Computed values

DFT-r2SCAN run on AgRh₂Gd₃ (space group P4/mmm, no. 123) finished: ε_1 at 633 nm = -3.1, imaginary relative permittivity (2nk) at 633 nm = 13
DFT-r2SCAN run on Pd2PtZn4 (space group Cmmm) finished: ε_1 at 633 nm = -11, imaginary relative permittivity (2nk) at 633 nm = 12
DFT-r2SCAN run on Co₇Fe (space group P4/mmm, no. 123) finished: ε_1 at 633 nm = -8.6, imaginary relative permittivity (2nk) at 633 nm = 24
DFT-r2SCAN run on CoZrHf₂ (space group Pnma, no. 62) finished: ε_1 at 633 nm = -1.1, imaginary relative permittivity (2nk) at 633 nm = 23
DFT-r2SCAN run on NbPtSi (space group P-62m) finished: ε_1 at 633 nm = 9.9, imaginary relative permittivity (2nk) at 633 nm = 19
DFT-r2SCAN run on SrPb2PtO6 (space group P21/c) finished: ε_1 at 633 nm = 3.2, imaginary relative permittivity (2nk) at 633 nm = 2.2
DFT-r2SCAN run on Ca3Pd5Al2 (space group P4/mbm) finished: ε_1 at 633 nm = -10, imaginary relative permittivity (2nk) at 633 nm = 7.4
DFT-r2SCAN run on CaAu10In (space group Pmmm) finished: ε_1 at 633 nm = -9.1, imaginary relative permittivity (2nk) at 633 nm = 13
r2SCAN+rVV10 run on YBa₃Te₄ (space group Cmmm, no. 65) finished: ε_1 at 633 nm = 4.7, imaginary relative permittivity (2nk) at 633 nm = 0.38
DFT-r2SCAN run on RhW₃B₃ (space group Cmcm, no. 63) finished: ε_1 at 633 nm = 0.87, imaginary relative permittivity (2nk) at 633 nm = 29
DFT-r2SCAN run on Mo₇V (space group R3̄m, no. 166) finished: ε_1 at 633 nm = -1.6, imaginary relative permittivity (2nk) at 633 nm = 29
DFT-r2SCAN run on GaMn₃Ti₄ (space group Pmmm, no. 47) finished: ε_1 at 633 nm = 2.0, imaginary relative permittivity (2nk) at 633 nm = 16
DFT-r2SCAN run on Ga₅Zn₃Ca₂ (space group P4̄m2, no. 115) finished: ε_1 at 633 nm = -2.1, imaginary relative permittivity (2nk) at 633 nm = 35
DFT-r2SCAN run on ordered V₃Ga₀.₅Al₀.₅ (space group Pm3̄, no. 200) finished: ε_1 at 633 nm = 5.2, imaginary relative permittivity (2nk) at 633 nm = 28
DFT-r2SCAN run on TiHfCSe (space group P6₃mc, no. 186) finished: ε_1 at 633 nm = -0.14, imaginary relative permittivity (2nk) at 633 nm = 9.9
DFT-r2SCAN run on BaMgCu2 (space group P63/mmc) finished: ε_1 at 633 nm = -9.2, imaginary relative permittivity (2nk) at 633 nm = 8.8
DFT-r2SCAN run on InYLi₂ (space group Fm3̄m, no. 225) finished: ε_1 at 633 nm = 8.2, imaginary relative permittivity (2nk) at 633 nm = 14
DFT-r2SCAN run on L12 Pt₃Zr finished: ε_1 at 633 nm = 12, imaginary relative permittivity (2nk) at 633 nm = 37
DFT-r2SCAN run on Sn₄PdIr₃La₂ (space group P4̄m2, no. 115) finished: ε_1 at 633 nm = -1.3, imaginary relative permittivity (2nk) at 633 nm = 12
DFT-r2SCAN run on BiRhP (space group P2₁/c, no. 14) finished: ε_1 at 633 nm = 19, imaginary relative permittivity (2nk) at 633 nm = 23
DFT-r2SCAN run on Sc2Zn3Al3 (space group Pm) finished: ε_1 at 633 nm = -5.4, imaginary relative permittivity (2nk) at 633 nm = 24
r2SCAN+rVV10 run on NH4Te2·NH3 (space group P1) finished: ε_1 at 633 nm = 5.0, imaginary relative permittivity (2nk) at 633 nm = 1.4
DFT-r2SCAN run on GaCo₄Ti₃ (space group R3̄m, no. 166) finished: ε_1 at 633 nm = 22, imaginary relative permittivity (2nk) at 633 nm = 29
DFT-r2SCAN run on InZn₂RhBa (space group P4/mmm, no. 123) finished: ε_1 at 633 nm = 11, imaginary relative permittivity (2nk) at 633 nm = 13
DFT-r2SCAN run on ordered Hf₀.₂Zr₀.₈ (space group Imma, no. 74) finished: ε_1 at 633 nm = -2.1, imaginary relative permittivity (2nk) at 633 nm = 24
DFT-r2SCAN run on Zn₄Au₂Ba₃ (space group C2/m, no. 12) finished: ε_1 at 633 nm = -9.5, imaginary relative permittivity (2nk) at 633 nm = 11
DFT-r2SCAN run on CaYNi (space group Cmcm) finished: ε_1 at 633 nm = -5.0, imaginary relative permittivity (2nk) at 633 nm = 15
DFT-r2SCAN run on Nb6Mo5Si (space group Immm) finished: ε_1 at 633 nm = -0.60, imaginary relative permittivity (2nk) at 633 nm = 33
DFT-r2SCAN run on Al₄PtYGe₂ (space group R3̄m, no. 166) finished: ε_1 at 633 nm = 13, imaginary relative permittivity (2nk) at 633 nm = 24
DFT-r2SCAN run on ZnPtRhV (space group P4mm, no. 99) finished: ε_1 at 633 nm = -3.3, imaginary relative permittivity (2nk) at 633 nm = 31
DFT-r2SCAN run on BiZr₂Sc₂Sb (space group I4mm, no. 107) finished: ε_1 at 633 nm = 0.79, imaginary relative permittivity (2nk) at 633 nm = 14
DFT-r2SCAN run on Ag₅PdBa₆ (space group Cmmm, no. 65) finished: ε_1 at 633 nm = 7.3, imaginary relative permittivity (2nk) at 633 nm = 9.7